[r²SCAN+rVV10] ordered WSe₁.₂₅Te₀.₇₅ (space group P3m1), +3% [11̄00] uniaxial strain, lateral dimensions fixed: lowest zone-centre optic mode frequency (negative when imaginary) = 13.18 cm-1
[PET-MAD-S 1.6 (machine-learned potential)] NaGaS2 (space group I-42d): lowest zone-centre optic mode frequency (negative when imaginary) = 88.10 cm-1
[PBEsol] Pb₂BaTe₃ (space group P3̄m1): lowest zone-centre optic mode frequency (negative when imaginary) = 42.66 cm-1
[r2SCAN] Al₃CuFe₂ (space group P4/mmm), uniaxially strained by -0.75% along [110]: lowest zone-centre optic mode frequency (negative when imaginary) = 153.4 cm-1
[HSE06] InLi₃ (space group Fm3̄m), at 3 GPa: lowest zone-centre optic mode frequency (negative when imaginary) = 230.6 cm-1
[SevenNet-l3i5 (machine-learned potential)] CoTaGe (space group P4/nmm): lowest zone-centre optic mode frequency (negative when imaginary) = 74.00 cm-1
[MACE-MPA-0 (machine-learned potential)] Pd₄PtNiMg₆ (space group I4/mmm), uniaxially strained by -0.8% along [001] (remark: doubtful: it relaxed to a cell whose proportions differ from the given one's by over 8%): lowest zone-centre optic mode frequency (negative when imaginary) = 71.65 cm-1
[HSE06] Zr3BC3 (space group P4/mmm): lowest zone-centre optic mode frequency (negative when imaginary) = 143.0 cm-1
[PBEsol] ZnPt₃Ca₂ (space group R3̄m): lowest zone-centre optic mode frequency (negative when imaginary) = 68.94 cm-1, phonon contribution to the basal-plane electrical resistivity at 300 K = 18.28 micro-ohm cm, c-axis electron-phonon resistivity at 300 K = 9.202 micro-ohm cm, electron-phonon coupling constant λ = 0.177, electronic mean free path ℓ at 300 K = 15.19 nm
[r2SCAN] Al₂AgS₃I (space group Cm): lowest zone-centre optic mode frequency (negative when imaginary) = 29.33 cm-1
[PET-MAD-S 1.6 (machine-learned potential)] ZrAuGe2 (space group P4/mmm): lowest zone-centre optic mode frequency (negative when imaginary) = 72.29 cm-1
[HSEsol] ZnNiRhSc (space group F4̄3m): lowest zone-centre optic mode frequency (negative when imaginary) = 173.2 cm-1
[optB88-vdW] Rh₂Zr₂AsP (space group P4̄m2): lowest zone-centre optic mode frequency (negative when imaginary) = 127.2 cm-1
[CHGNet 0.3.0 (machine-learned potential)] FeSi-type RuSi (space group P2₁3), uniaxially strained by -3% along [001]: lowest zone-centre optic mode frequency (negative when imaginary) = 66.46 cm-1
[PET-MAD-S 1.6 (machine-learned potential)] Al₂Ga₃In₂As₇ (space group R3m): lowest zone-centre optic mode frequency (negative when imaginary) = 30.89 cm-1, isotropic average of the lattice thermal conductivity tensor at 300 K = 17.13 W/(m K), κ_lat ⊥ c at 300 K = 20.35 W/(m K), c-axis phonon thermal conductivity κph at T = 300 K = 10.70 W/(m K), mean κ_lat of the monoisotopic crystal at T = 300 K = 17.29 W/(m K)
[r2SCAN] tetragonal YC₂ (space group I4/mmm), +2% [110] uniaxial strain, lateral dimensions fixed: lowest zone-centre optic mode frequency (negative when imaginary) = 292.7 cm-1